Calculated properties

1. O-precovered Rh(211) (16.9 × 10¹⁴ O cm⁻²): O₂* → 2 O*, 1.07 nm² surface supercell: RPBE//rev-vdW-DF2 (remark: not checked against measurements; the surface itself rearranges; the layer rearranges into a higher form than its reference, and a lower one may exist; an adsorbed state may be short-lived; the layer has a lower arrangement that the search missed; may include a further rebuilding of the surface; the layer is metastable; the products may have a lower form, or attract) reaction energy relative to isolated adsorbed species, without coadsorbate interactions -0.76 eV
2. amorphous In-Ga-Zn oxide (In:Ga:Zn = 1:1:2), Zn atom (with a share of the trapped electrons; neighbours O at 1.96, 1.99 and 2.48 Å; nearest metal Zn at 2.40 Å; 1.63 Å from the defect) at an O vacancy (charge 0; the missing O was bonded to 1 In, 1 Ga and 2 Zn; nearest metals Zn at 1.6 Å, Zn at 1.7 Å, In at 2.1 Å, Ga at 2.9 Å and Ga at 3.7 Å): HSE06 on r2SCAN geometries (remark: such values missed their lab check; a learned potential made the glass; includes a lasting rearrangement of the glass) nuclear quadrupole coupling constant C_Q of ⁶⁷Zn 38.1 MHz, quadrupolar asymmetry 0.23
3. amorphous In-Ga-Zn oxide (In:Ga:Zn = 5:1:6), O atom (bonded to 3 In and 1 Zn; 3.38 Å from the defect) at an O vacancy (charge +2; the missing O was bonded to 1 In, 1 Ga and 1 Zn; nearest metals Zn at 2.4 Å, Ga at 2.7 Å, In at 2.8 Å, Zn at 3.2 Å and Zn at 3.3 Å): r²SCAN (remark: not checked against measurements; a learned potential made the glass; without the cell's charged background, about 0.2 eV higher per unit of positive charge; with the core hole its sign may differ) initial-state chemical shift of the O 1s binding energy from its mean in the defect-free film -0.19 eV, initial-state O 1s core-level binding energy shift relative to the same atom in the defect-free structure -0.27 eV
4. amorphous In-Ga-Zn oxide (In:Ga:Zn = 1:3:2), O atom (bonded to 2 Ga and 2 Zn; 3.46 Å from the defect) at an O vacancy holding two H (charge +2; as one H on metal and a hydroxyl; the missing O was bonded to 2 In and 1 Ga; nearest metals Ga at 1.9 Å, In at 2.1 Å, In at 2.2 Å, Ga at 3.2 Å and Ga at 3.2 Å): HSE06 on r2SCAN geometries (remark: such values missed their lab check; a learned potential made the glass) ¹⁷O quadrupolar coupling constant C_Q -2.04 MHz
5. NH₃/Ni(111), 0.85 nm² surface supercell: optB88-vdW//rev-vdW-DF2 (remark: not checked against measurements) coverage-averaged adsorption energy at 1.2/nm², per adsorbate, negative when stable -0.99 eV, coverage-averaged adsorption energy at 2.4/nm², per adsorbate, negative when stable -0.88 eV, coverage-averaged adsorption energy at 3.5/nm², per adsorbate, negative when stable -0.78 eV, coverage-averaged adsorption energy at 4.7/nm², per adsorbate, negative when stable -0.70 eV, coverage-averaged adsorption energy at 5.9/nm², per adsorbate, negative when stable -0.57 eV
6. reaction Cu(Cp)* + H* → Cu* + CpH* on Al-terminated θ-CuAl2(001): harmonic transition-state theory on optB88-vdW//rev-vdW-DF2 (remark: the same calculation in rev-vdW-DF2 missed its lab check on barriers; the saddle is only one stage's, and another may be higher; DFT didn't follow the whole path) common logarithm of the rate constant of the forward reaction in s⁻¹ per site, at 200 °C and unit coverages 2.8, common logarithm of the rate constant of the forward reaction in s⁻¹ per site, at 300 °C and unit coverages 4.5, common logarithm of the rate constant of the forward reaction in s⁻¹ per site, at 400 °C and unit coverages 5.6
7. RuCp adsorbed on Ru(0001) precovered with 3.9 CN per nm², 1.02 nm² surface supercell: rev-vdW-DF2 Bader charge on the adsorbate (net) 0.51 e, Δφ on adsorption -1.26 eV, maximum harmonic vibrational wavenumber of the adsorbate 3159 cm-1
8. amorphous SiO2 with 4.1 OH per nm², etch step (*O)2SiF2 + HF(g) + H2O(g) → (*O)SiF3 + *OH + H2O(g) (HF breaking the Si-O back bond, with H2O as the proton's relay; once the site has reacted with 1 HF), at a site where one Si atom starts bonded to F at 1.57, F at 1.58, O at 1.59, O at 1.61 Å, 1.45 nm² cell: RPBE//r2SCAN+rVV10 (remark: not checked against measurements; one patch of a glass that a learned potential made; one site of one small amorphous model; the surface is metastable, as it has a lower form) total co-adsorption energy of the two molecules in the initial state, negative for binding -0.78 eV, ΔE (separated reactants → separated products) -0.44 eV, energy change from the separated reactants to the products as adsorbed, desorption not included -0.54 eV, energy to desorb the gaseous product 0.09 eV
9. gas-phase reaction Zr(nPr)(NMe2)3 → Zr(NMe2)3 + nPr: PBE0-D3(BJ) (remark: not checked against measurements) bond-breaking enthalpy at 298 K 277.2 kJ/mol, ΔrS(298 K, 1 bar) 191 J/(mol K)
10. gas-phase DEA reaction NbO(OH)₃ + e⁻ → Nb(OH)₃⁻ + O: B2GP-PLYP-D3(BJ)//ωB97X-D3(BJ) (remark: not checked against measurements; spin-contaminated) 0 K thermochemical threshold energy 7.76 eV
11. SiF₂ adsorbed on the clean Co(0001) surface, molecular adsorbate, areal density 1.19 nm⁻²: r2SCAN+rVV10 (remark: a lower site may have been missed) Bader charge on the adsorbate (net, positive for electron loss) 0.10 e, ΔΦ 0.41 eV, magnitude of the net Hirshfeld spin moment on the adsorbate 0.18 μ_B
12. Co(CO)₃(NO)/NiAl(110), clean surface, molecular adsorbate, areal density 1.08 nm⁻²: rev-vdW-DF2 shortest bond from adsorbate C to surface Ni 1.91 Å
13. CoAl in Pm-3m, F migration by the interstitial mechanism: r2SCAN + harmonic transition-state theory (remark: not checked against measurements; run without spin, though r2SCAN would give the crystal moments; most of the impurity would be trapped at vacancies, so a measured diffusivity would be lower) log₁₀ D (D in m²/s) at 100 °C -9.8, log₁₀ D (D in m²/s) at 400 °C -8.5, log₁₀ D (D in m²/s) at 800 °C -7.9, activation energy for diffusion from the Arrhenius slope at 400 °C 0.22 eV, log10 of the diffusion pre-exponential factor D0 (m²/s) at 400 °C -6.9
14. gaseous FeF2(CO)3, name: tricarbonyldifluoroiron: ωB97M-V//ωB97X-D3(BJ) (remark: not checked against measurements) vertical ionisation energy (VIE) 9.14 eV
15. isolated neutral Br–Pb diatomic system, pair energy minus the sum of the isolated-atom energies, lowest state found: scalar-relativistic MP2 (remark: not checked against measurements; lacks spin-orbit coupling, which matters here) E_int at R = 1.1 Å 163.5 eV, E_int at R = 1.2 Å 106.9 eV, E_int at R = 1.3 Å 70.73 eV, E_int at R = 1.4 Å 46.85 eV, E_int at R = 1.5 Å 30.72 eV, E_int at R = 1.6 Å 19.66 eV
16. HfZrO4 in Pc, C on O's site, polar orthorhombic phase, Hf and Zr in alternate (001) planes, charge +2, on the O site with 2 Hf at 2.12 to 2.24 Å and 2 Zr at 2.15 to 2.26 Å, atom: Hf with 6 O at 2.03 to 2.27 Å and 1 C at 2.18 Å, 2.2 Å from the defect: PBEsol ΔSCF on r2SCAN geometries (remark: such values missed their lab check, which had only other elements; the frozen core may make Hf's shifts 10 to 20% too large) Hf 4f binding energy shift with respect to the pristine bulk -0.45 eV
17. rhombohedral YOF in R-3m, Ta on Y's site: r2SCAN with HSE06 band edges (remark: spin-orbit coupling matters here, and is left out; less sure for a partly filled d or f shell; the carriers may be the host's own; a charge may not be stable; the host's gap may be too narrow) (2−/0) transition level above the valence band 6.04 eV, (2−/0) transition level below the conduction band 0.60 eV, (3−/2−) triple acceptor level above the valence band 6.21 eV, (3−/2−) triple acceptor level below the conduction band 0.43 eV
18. amorphous ternary oxide containing indium and gallium in a mole ratio of 3 to 1, O atom (bonded to 3 In; 2.70 Å from the defect) at an O vacancy holding one H (charge +1; as H on metal; the missing O was bonded to 4 In; nearest metals In at 2.1 Å, In at 2.2 Å, In at 2.3 Å, In at 3.0 Å and Ga at 3.3 Å): LAK on r2SCAN geometries (remark: such values missed their lab check; a learned potential made the glass) ¹⁷O quadrupolar coupling constant C_Q 4.62 MHz
19. unsaturated bond on a Ge atom bonded to three O atoms, close to the interface of GeO₂ on Ge(001), 3.7 Å into the amorphous GeO2 from interface 2, total charge 0, reaction: Ge-H + H′2 → Ge-H′ + HH′: r2SCAN + harmonic transition-state theory (remark: one path at one site in one model; only H's modes are counted; no tunnelling; not checked against measurements) forward H/D kinetic isotope effect at 125 °C 2.0, forward H/D kinetic isotope effect at 400 °C 2.0
20. W-doped polar orthorhombic (Pca2_1) Hf₀.₅Zr₀.₅O₂ with W on 12.5% of the cation sites and compensating vacancies on 6.25% of the cation sites, zero external stress, one Zr₁₄Hf₁₂W₄O₆₄ SQS supercell, one domain, index 1 for the long axis and 3 for the polar axis, pointing along P relative to fluorite: HSE06 (remark: not checked against measurements; the polar phase is strongly distorted) piezoelectric coefficient e31 -2.41 C/m², piezoelectric coefficient e32 -1.15 C/m², piezoelectric coefficient e15 -0.39 C/m², piezoelectric coefficient e24 0.08 C/m²
21. Al(N(CH₃)₂)3* + TiCl₄* → Al(N(CH₃)₂)3Cl* + TiCl₃* on the Al-terminated Al₃Ti(110) surface: rev-vdW-DF2 (remark: this method puts whole depositions too far uphill) reaction energy relative to isolated adsorbed species, without coadsorbate interactions 0.55 eV
22. cleavage of the Al–O bond by aqueous F⁻ in the Al(OH)F(H₂O)-OAl(OH)₂(H₂O) cluster model of Al₂O₃, 3 extra explicit H2O, [etchant] = 1 M, incoming ligand coordinates to the metal first: ωB97M-V/C-PCM//B3LYP-D4 (remark: this method missed its lab check; the change with temperature is unreliable; the metal has fewer neighbors than in many solids, so may react far more easily than its film; the metal may hold too few waters; ωB97M-V's barriers on metals are below measured ones; forms with a further bridge, which can be much lower, were left out) log10 k (Eyring, per bond, k in s⁻¹, 80 °C, 1 M etchant) 9.5
23. near-interface O vacancy in HfO₂/SiO₂/strained Si₀.₇₅Ge₀.₂₅(001) (in-plane lattice constant of Si), 1.2 Å into the amorphous SiO2 from interface 1, the upper (001) face of Si0.75Ge0.25 against SiO2, total charge 0, reaction: Si-Si + H2 → Si-H + H-Si: r2SCAN+rVV10 + transition-state theory with a kT/h prefactor (remark: one path at one site in one model; not checked against measurements) log10 of the ZPE-corrected forward rate constant in s⁻¹ at 125 °C -12.9, log10 of the ZPE-corrected forward rate constant in s⁻¹ at 400 °C -2.1, log10 of the ZPE-corrected reverse rate constant in s⁻¹ at 125 °C -25.4, log10 of the ZPE-corrected reverse rate constant in s⁻¹ at 400 °C -9.5
24. Cl adatom on the mixed Ni/Si-terminated NiSi(010) surface, axes b < a < c, 1.7 Cl atoms/nm², most stable site: r2SCAN+rVV10 on rescaled rev-vdW-DF2 geometries (remark: the same calculation in rev-vdW-DF2 missed its lab check on pure metals) adsorption energy (Cl taken from gaseous HCl minus ½ H2, negative if exothermic) -1.40 eV